Simulation summary

gaseous Fe(iPr-amd)2, name: bis(N,N'-diisopropylacetamidinato)iron by ωB97M-V//ωB97X-D3(BJ) → Fe(3d) character of the hole left by vertical ionisation 88 %, Fe(4s) character of the hole left by vertical ionisation 8 %, root-mean-square (RMS) radius of the orbital from which the electron is removed in vertical ionization 1.1 Å